With DD-r2SCANH with spin-orbit coupling, we obtain for Rb3TlF4 (#221) a computed Eg of 6.72 eV.